Calculated properties

formula; symmetry; case; method; remark; result
MnNiCu2; I-4m2; -; PET-OMat-S (machine-learned potential); -; E_f -0.01 eV per atom
Cs2SrSn2Se4; C2/m; (0 1 0)-oriented surface, d_slab = 6.3 Å; PBEsol+D3; doubtful: it includes the strain energy of another functional's geometry; surface energy σ 0.46 J m⁻²
UGa3; Pm-3m; Pb(Ga) center, on 1 of 24 sublattice sites; rVV10; -; substitution energy 0.77 eV
D88 Ti5Si3; -; Hf(Ti) center (8-fold site), on 1 of 30 sublattice sites; WC; doubtful: it includes the strain energy of another functional's geometry; substitution energy 0.62 eV
LaPdSn; Pnma; Ba substituting for La, 1 in 8; PBEsol; -; substitution energy 0.87 eV
L12-ordered Au3Cu; -; -; TASK; -; mean density of states in a window of roughly ±0.4 eV centred on EF 0.264 states/eV per atom
Ba2GeO2S2; P2_1/m; (0 1 0)-oriented surface, d_slab = 6.1 Å; r2SCAN; -; IP 5.58 eV
Hf3Ir2CuAl3; P-62m; -; PBEsol; -; volume per atom 16.5 Å^3/atom
FePt5Zn4; P4/mmm; (101) surface, 11.1 Å film; HSE12; -; magnetic moment per atom 0.38 μB per atom
Ge4SSeTe2; R3m; neutral V(Te) center (site 1 of 2), 32-atom supercell, elemental reference states; r2SCAN; doubtful; formation energy 1.87 eV
Ru2IrCo; P-6m2; -; r2SCAN; -; "mean density of states in a window of roughly ±0.4 eV centred on EF 0.977 states/eV per atom; spin polarisation of the electronic states near the Fermi level 1.34 %; maximum local spin moment 1.578 μB"
ZrFeSb; P6_3mc; (11-20)-oriented surface, d_slab = 4.3 Å; PBEsol; -; magnetic moment per atom 0.49 μB per atom
Cd3Zn3S4Se2; C2; -; r2SCAN; -; E_f -0.86 eV per atom
InGeI3; Cmcm; Pb(In) center, on 1 of 6 sublattice sites; r2SCAN; -; "lattice constant a 4.409 Å; b-axis lattice constant 14.59 Å; c lattice constant 11.47 Å; ⟨dNN⟩ (dopant site, 8-fold coordination) 3.514 Å; atomic volume change ΔΩ/Ω0 -0.451 %"
Fe3PtNi4; R-3m; neutral Fe(Pt) center, 32-atom supercell, elemental reference states; r2SCAN; -; formation energy 0.69 eV
Zr4IrGa; P4/mcc; neutral Zr-on-Ga antisite, 24-atom cell, from the pure elements; PET-MAD-S 1.6 (machine-learned potential); -; formation energy 2.39 eV